Simulation summary

Task: estimate the DD-PBE0 on HSE06 geometries result for the C_O-Lu_Hf complex in monoclinic hafnium(IV) oxide (charge 0, spin 1/2, on the O site with 3 Hf at a mean 2.08 Å, about C1 symmetry, nucleus: Hf with 7 O at 2.04 to 2.24 Å, 3.14 Å from the atom with the most spin).
Answer: N↑ − N↓ in the atom's Voronoi cell 0.010 electrons

Q: What does RPBE-D3//r2SCAN+rVV10 give for SiMe3Cl adsorbed on α-cristobalite SiO2(101) with 4.9 Si-H per nm² (adsorbed as the whole molecule, 0.61 per square nanometre) (remark: not checked against measurements)?
A: The energy of adsorption, negative when adsorption is favorable is -0.36 eV.

Q: What does r2SCAN+rVV10 on rev-vdW-DF2 geometries give for an ordered monolayer of the phosphonic acid C12H24F3O3P (R-PO(OH)2 → RPO3H* + ½ H2, R = 12,12,12-trifluorododecyl) on unmodified platinum (111) (2-molecule cell, 4.28 molecules/nm²) (remark: not checked against measurements)?
A: The energy of reaction per attached molecule starting from the unfunctionalised substrate and the gas (negative if downhill) is -2.00 eV and the work function Φ of the uncoated substrate is 5.84 eV.

Q: What does DFT (r2SCAN) give for Ti on Zr's site next to interstitial O in monoclinic ZrO2 (space group P21/c) (charge -2, atom: Zr with 8 O at 2.07 to 2.40 Å, 2.1 Å from the defect)?
A: The net Bader charge on Zr in the ground state is 2.63 e and the Bader charge difference Δq of Zr (defective minus pristine crystal) is -0.03 e.

Q: What does r2SCAN-D4/SMD//B3LYP-D4 give for the aqueous SiF₂O(SiH₂O) + H₃PO₄ ring-opening reaction (Si–O scission at SiF₂-O, cluster model of strained SiO₂) (associative attack at 1 molar etchant, with 3 more water molecules included explicitly) (remark: this method missed its lab check)?
A: The relative Gibbs energy of intermediate 4 (adduct, 25 °C, separated reactants taken as zero) is -25.7 kJ mol⁻¹, the Gibbs energy at 25 °C of the fifth transition state, in which the silicon–oxygen bond breaks, measured from the separate reactants is -20.4 kJ mol⁻¹ and the Gibbs free energy change from the separated reactants to the product complex at 25 °C is -105.5 kJ mol⁻¹.

Task: estimate the HSE06 on r2SCAN+rVV10 geometries result for a bilayer of GaSe-type GaInSe2 (Se-In-Ga-Se from the bottom) on SnSe2 in AbC AccA stacking (sites labeled bottom to top, uppercase for anions and lowercase for cations, strained to the same lattice parameter) (remark: not checked against measurements).
Answer: VBM relative to the vacuum level above (at 0.25 of the way from Γ to K) -6.152 eV, contribution of layer 1 from the bottom to the valence band maximum 24 %, contribution of layer 2 from the bottom to the valence band maximum 76 %, conduction band minimum at M relative to the top vacuum level -4.791 eV, fraction of the CBM state localized on layer 1 from the bottom 97 % and fraction of the CBM state localized on layer 2 from the bottom 3 %

Task: estimate the r2SCAN+rVV10 result for Hf₀.₅Zr₀.₅O₂:(Y,H) in the polar Pca2₁ phase, 6.25% cation-site Y and 3.12% anion-site H (0 GPa, one Hf₁₅Zr₁₅Y₂O₆₂H₂ quasirandom supercell, lowest of the unconstrained ferroelectric switching paths found, 32 formula units) (remark: not checked against measurements).
Answer: switching barrier Eb 46.2 meV per formula unit

Q: What does DD-PBE0 on HSE06 geometries give for the C_O-La_Zr complex in ordered Hf₀.₅Zr₀.₅O₂ (space group Pc) (polar orthorhombic phase, Hf and Zr in alternate (001) planes, charge 0, spin 1/2, on the O site with 1 Hf and 2 Zr at a mean 2.11 Å, about C1 symmetry, nucleus: O with 2 Hf at 2.15 to 2.18 Å and 2 Zr at 2.15 to 2.36 Å, 2.55 Å from the atom with the most spin)?
A: The ¹⁷O hyperfine coupling (Axx + Ayy + Azz)/3 is -18.6 MHz, the electron–nuclear dipolar coupling constant T for ¹⁷O (A∥ = A_iso + 2T) is -5.09 MHz and the N↑ − N↓ in the atom's Voronoi cell is 0.034 electrons.

Q: What does ωB97M-V//r2SCAN+rVV10 give for the reaction Sn* + 4 F* + NH3(g) → Sn vacancy + SnF4(NH3)(g) at a top Sn atom (originally bonded to 5 O and 1 F) on fluorinated rutile SnO₂(110) slab with 9.3 surface F per nm² (lateral cell area of 1.29 nm²) (remark: not checked against measurements; sensitive to the slab's thickness)?
A: The overall reaction energy per atom removed is 4.70 eV.

Task: estimate the r2SCAN+rVV10 result for a 6-layer stack of BN in Ab Ca Ab Ca Ab Bc stacking (sites labeled bottom to top, uppercase for anions and lowercase for cations).
Answer: interlayer gap d between layers 1 and 2 from the bottom, measured between facing atomic planes 3.274 Å, interlayer gap d between layers 2 and 3 from the bottom, measured between facing atomic planes 3.260 Å, interlayer gap d between layers 3 and 4 from the bottom, measured between facing atomic planes 3.258 Å, interlayer gap d between layers 4 and 5 from the bottom, measured between facing atomic planes 3.261 Å and interlayer gap d between layers 5 and 6 from the bottom, measured between facing atomic planes 3.277 Å

Task: estimate the HSE06 on r2SCAN geometries result for an O atom (bonded to 3 In and 1 Zn; 2.83 Å from the defect) at interstitial H (charge -1; as H on metal; nearest metals In at 1.9 Å, In at 2.0 Å, Zn at 2.5 Å, Zn at 2.8 Å and In at 3.0 Å) in amorphous In-Zn oxide (In:Zn = 2:1) (remark: such values missed their lab check; a learned potential made the glass; usually not the lowest form at this charge).
Answer: C_Q(¹⁷O) -1.10 MHz

Task: estimate the r2SCAN+rVV10 result for the band of the antisymmetric Ga-N stretch of N bonded to three Ga and Si (the higher in wavenumber of 2 such; one mode per cell) at the reacting site after the step SiMe3(NMe2) → SiMe3* + NMe2* on bare (101̄0) surface of GaN (lateral cell size 1.0 nm²) (remark: not checked against measurements; the product may have lower forms).
Answer: infrared band strength per cell for out-of-plane polarisation 0.0 km/mol